The (100) facet of pyrite-type AuSb2 (slab: large) was studied in the study of adsorption in BEEF-vdW (on RPBE's structures), where its BEEF-vdW uncertainty in the adsorption energy of COOH equals 0.22 eV, its BEEF-vdW uncertainty in the adsorption energy of HCOO equals 0.22 eV and its BEEF-vdW ensemble standard deviation of E_ads(COOH) − E_ads(HCOO) equals 0.09 eV.

Within the study of adsorption in BEEF-vdW (on RPBE's structures), the (111) facet of NiAg4Au11 [I4/mmm, tetragonal] (slab: large) is found to have a BEEF-vdW uncertainty in the adsorption energy of COOH of 0.20 eV.